Computed values

crystal; space group; system; theory; remark; result
In6As5N; P31m; -; PET-OMat-S+D3(BJ) (machine-learned potential); -; formation energy -0.10 eV/atom
CoSrGe; P212121; -; PBE; -; calculated E_CBM − E_VBM over the mesh k-points only (may exceed the true E_g, taken as 0 if below 0.1 eV) 0.00 eV
VTaO5; P21/m; (001)-plane biaxial strain: +1.2%; PBEsol; doubtful; electron effective mass 2.51 m₀
In6P5As; C222; -2.4% biaxial strain in the (001) plane, other dimensions held; r²SCAN; -; minimum optical phonon frequency ω_min at the Γ point (imaginary modes negative) 55.84 cm-1
CuPt-ordered In2PAs; -; -; PBEsol; -; "D_calc 5.229 g/cm3; mean distance to the closest neighbouring atom 2.566 angstrom; lattice constant a 4.223 angstrom; c-axis lattice parameter 20.70 angstrom; mean distance between the arsenic site and the 4 closest atoms 2.612 angstrom"
MgZn5O6; Cm; -; rigid-ion Morse (force field); without LO-TO splitting; top zone-centre optical mode 678 cm-1
EuCu; Pm-3m; -; LDA; -; net magnetization 3.52 μB/atom
Ga6InAs7; R3m; -; PET-MAD-S 1.6+D3(BJ) (machine-learned potential); -; "polycrystalline shear modulus in the Voigt-Reuss-Hill approximation 38.04 GPa; Young's modulus (Voigt–Reuss–Hill average) 95.10 GPa; single-crystal elastic constant C11 119.8 GPa; single-crystal elastic constant C12 37.83 GPa; single-crystal elastic constant C13 30.30 GPa; single-crystal elastic constant C33 134.2 GPa"